Simulation summary

[DFT (r2SCAN)] MgNiGa in P6_3/mmc, ISPIN = 1: bulk modulus = 99 GPa
[hybrid DFT (HSE06)] Cs4PtCN2 in Cm: calculated band gap = 2.52 eV